Computed values

ordered CuScS1.5Se0.5 (C2), [100] axis strained uniaxially by -1% by PBE0 → computed bandgap energy 2.87 eV
alpha-CaAlF5, shear strain of +1.5% between the [001] and [010] directions by DFT-PBE → mean nearest-neighbour (NN) spacing 1.875 Å, shortest bond length from Al to its first coordination sphere 1.778 Å, distance from Al to its farthest first-shell neighbor 1.901 Å
W3CrFe8 (P3m1) by DFT-PBE (remark: doubtful) → total magnetic moment per atom 0.38 μ_B/atom
Tl2CO (P3m1) by SevenNet-l3i5 (machine-learned potential) → formation enthalpy 0.54 eV/atom
niobium selenide NbSe2, nanosheet by DFT-PBE → density of states within about 0.2 eV of the Fermi energy 0.700 states/eV per atom, in-plane ⟨Y2D⟩ 71.88 N/m
lead tin telluride Pb3SnTe4 (P4/mmm), -2.4% isotropic strain within the (001) plane by DFT-PBE → perpendicular strain ε⊥ along the (001) normal 0.155 %
ordered Hf0.25Zr0.25Ti0.5O2 (C222), [010] axis strained uniaxially by -1.5% by DFT-r2SCAN (remark: doubtful) → me* 0.80 mₑ
silver indium bismuth antimonide Ag3In3BiSb (Pm) by revPBE (remark: doubtful: it includes the strain energy of another functional's geometry) → formation enthalpy 0.06 eV/atom